Calculated properties

DFT-PBE gives Cr₂LaKO₆ (space group No. 123) a wavenumber of the lowest-lying optical phonon at the Brillouin zone centre (negative if imaginary) of 72.95 1/cm.